First-principles data

HfV2O7 (Pmmn) | r2SCAN+U | bulk modulus: 75 GPa
Rh2GeAs (No. 31) | r²SCAN | bulk modulus: 178 GPa
Cd7Sb2Te4 (No. 15) | r2SCAN+rVV10 | bulk modulus: 42 GPa
YScGa2 (No. 63) | r²SCAN | bulk modulus: 75 GPa
Sr3SnTe4 (R3m) | r2SCAN+rVV10 | bulk modulus: 32 GPa
Ti3Ir2AlO (Fd-3m) | PBEsol | bulk modulus: 231 GPa
Nb20Ir3Ga7 (No. 6) | r²SCAN | bulk modulus: 192 GPa
Li3ScHfO5 (No. 8) | r²SCAN | bulk modulus: 111 GPa
HgAl2Se2 (No. 187) | r2SCAN+rVV10 | bulk modulus: 26 GPa
Sc5As2S (No. 62) | r²SCAN | bulk modulus: 95 GPa
Hf2CS2 (P-3m1) | r2SCAN+rVV10 | bulk modulus: 61 GPa
V2O5 (P212121) | r2SCAN+U | bulk modulus: 33 GPa; vs observed: V2O5 (Pmmn): bulk modulus = 50 GPa